According to DFT (r2SCAN), BiHf2Sb [P4mm] has a d_NN(Hf–Sb) of 2.92 Å and a d_NN(Hf–Bi) of 2.99 Å.
At the DFT (r2SCAN) level, AlInS3 [P61] shows a d_NN(Al–S) of 2.24 Å and a d_NN(In–S) of 2.50 Å.
According to DFT (r2SCAN), Ni5Cu2Zn5 [C2/m] has a d_NN(Ni–Zn) of 2.50 Å and a d_NN(Ni–Cu) of 2.51 Å.
At the DFT (r2SCAN) level, W2VTi [F-43m] shows a d_NN(Ti–V) of 2.72 Å, a d_NN(V–W) of 2.72 Å and a closest W–W contact distance of 2.72 Å.
According to DFT (r2SCAN), Li3Mg2PaSe6 [C2/m] has a d_NN(Mg–Se) of 2.75 Å, a d_NN(Pa–Se) of 2.77 Å and a d_NN(Li–Se) of 2.78 Å.
According to r²SCAN+rVV10, C21H10BrClMnNO4 [P-1] has a d_NN(Mn–Br) of 2.52 Å.
According to DFT (r2SCAN), Zn3MgFr2F12 [R-3m] has a d_NN(Zn–F) of 1.92 Å, a d_NN(Mg–F) of 1.98 Å and a d_NN(Fr–F) of 3.16 Å.
According to DFT (r2SCAN), Zn6Au5Ir [C2/m] has a d_NN(Ir–Zn) of 2.64 Å and a d_NN(Au–Zn) of 2.69 Å.
According to DFT (r2SCAN), Fe2CoRuP2 [Pmc21] has a d_NN(Fe–P) of 2.16 Å, a d_NN(Co–P) of 2.19 Å and a d_NN(Ru–P) of 2.32 Å.
According to r²SCAN+rVV10, C16H11MnN4O3 [P-1] has a d_NN(Mn–C) of 1.77 Å.
According to r²SCAN+rVV10, Ba2Au2AsP [P-6m2] has a d_NN(Au–As) of 2.59 Å, a d_NN(Au–P) of 2.59 Å and a d_NN(Ba–Au) of 3.41 Å.
At the r²SCAN+rVV10 level, C28H28CuN14 [P-1] shows a d_NN(C–H) of 1.08 Å, a closest N–N contact distance of 1.18 Å, a d_NN(C–N) of 1.32 Å, a closest C–C contact distance of 1.37 Å and a d_NN(Cu–N) of 1.99 Å.
According to DFT (r2SCAN), ZrLaSbO6 [P312] has a d_NN(Sb–O) of 1.99 Å, a d_NN(Zr–O) of 2.10 Å and a d_NN(La–O) of 2.47 Å.
At the DFT (r2SCAN) level, BiSc8S4 [I4/m] shows a d_NN(Sc–S) of 2.50 Å and a d_NN(Bi–Sc) of 3.16 Å.
According to DFT (r2SCAN), LaAuZn2Al [Imm2] has a closest Zn–Zn contact distance of 2.55 Å, a d_NN(Au–Al) of 2.59 Å, a d_NN(Au–Zn) of 2.59 Å and a d_NN(La–Zn) of 3.29 Å.
At the DFT (r2SCAN) level, TiAlN2 [P4/mmm] shows a d_NN(Al–N) of 2.07 Å and a d_NN(Ti–N) of 2.07 Å.
According to DFT (r2SCAN), Sc8PdIn3 [P63mc] has a d_NN(Sc–Pd) of 2.61 Å, a d_NN(Sc–In) of 2.90 Å and a closest Sc–Sc contact distance of 3.15 Å.
According to DFT (r2SCAN), Y3Si5ON9 [Pbcm] has a d_NN(Si–N) of 1.66 Å, a d_NN(Si–O) of 1.66 Å, a d_NN(Y–N) of 2.33 Å and a d_NN(Y–O) of 2.34 Å.
At the DFT (r2SCAN) level, Pt2CoHf [P4/mmm] shows a d_NN(Co–Pt) of 2.78 Å and a d_NN(Hf–Pt) of 2.78 Å.
According to r²SCAN+rVV10, K2RbAsCl6 [R3] has a d_NN(As–Cl) of 2.47 Å, a d_NN(K–Cl) of 3.07 Å and a d_NN(Rb–Cl) of 3.12 Å.
At the DFT (r2SCAN) level, FeCo10B3 [Fm-3m] shows a d_NN(Co–B) of 2.04 Å and a d_NN(Fe–Co) of 2.34 Å.
According to r²SCAN+rVV10, BaTe4Cl6 [P-1] has a d_NN(Te–Cl) of 2.51 Å, a closest Te–Te contact distance of 2.74 Å and a d_NN(Ba–Cl) of 2.97 Å.
At the r²SCAN+rVV10 level, CeLa3Cs4Te8 [R-3m] shows a d_NN(Ce–Te) of 3.23 Å, a d_NN(La–Te) of 3.24 Å and a d_NN(Cs–Te) of 3.81 Å.
At the DFT (r2SCAN) level, ZnAgMg [Immm] shows a closest Zn–Zn contact distance of 2.52 Å, a d_NN(Ag–Zn) of 2.60 Å and a closest Mg–Mg contact distance of 2.90 Å.